First-principles data

[DFT-r2SCAN] Ca2SnO2S2 (C2/m, monoclinic), at T = 300 K: heat-carrier mean free path (median) = 16 nm, v_median of heat-carrying phonons = 2.7 km/s, median heat-carrier lifetime = 5.3 ps
[DFT-r2SCAN] α-osmium tetraphosphide (P2_1/c, monoclinic), at T = 600 K: heat-carrier mean free path (median) = 71 nm, v_median of heat-carrying phonons = 3.9 km/s, median heat-carrier lifetime = 17 ps